Task: estimate the r²SCAN result for melt-quenched amorphous Si0.72Y0.28O1.03N0.55 (remark: a learned potential made the glass).
Answer: static dielectric constant 9.90

Q: What does r²SCAN give for melt-quenched amorphous La2O3-TiO2 (molar ratio 60:40) (remark: a learned potential made the glass)?
A: The static dielectric constant is 23.5.

Task: estimate the r²SCAN result for melt-quenched amorphous Si0.71B0.29O0.74N0.74 (remark: a learned potential made the glass).
Answer: static dielectric constant 5.80

Task: estimate the r²SCAN result for melt-quenched amorphous Si0.64Ca0.28Mg0.08O1.07N0.38 (remark: a learned potential made the glass).
Answer: static dielectric constant 8.07

Q: What does r²SCAN give for amorphous Ti67Si33 oxide (remark: a learned potential made the glass)?
A: The static dielectric constant is 14.5.

Q: What does r²SCAN give for melt-quenched amorphous SiO2-B2O3-P2O5 (molar ratio 78.8:10.9:10.3) (remark: a learned potential made the glass)?
A: The static dielectric constant is 3.93.

Q: What does r²SCAN give for melt-quenched amorphous B2O3-Al2O3-ZnO (molar ratio 57.4:27.8:14.8) (remark: a learned potential made the glass)?
A: The static dielectric constant is 5.16.

Q: What does r²SCAN give for melt-quenched amorphous Al0.45Si0.25Y0.25B0.05O1.28N0.23 (remark: a learned potential made the glass)?
A: The static dielectric constant is 10.1.

Q: What does r²SCAN give for melt-quenched amorphous Te42Se36Si14Ge8 (remark: a learned potential made the glass)?
A: The static dielectric constant is 11.1.

Q: What does r²SCAN give for melt-quenched amorphous Si0.46C0.33H0.21 (2.357 g/cc) (remark: a learned potential made the glass)?
A: The static dielectric constant is 10.1.

Task: estimate the r²SCAN result for melt-quenched amorphous Ge43S25Se24Si8 (remark: a learned potential made the glass).
Answer: static dielectric constant 16.9

Q: What does r²SCAN give for melt-quenched amorphous B0.52Al0.48O0.91N0.39 (remark: a learned potential made the glass)?
A: The static dielectric constant is 6.77.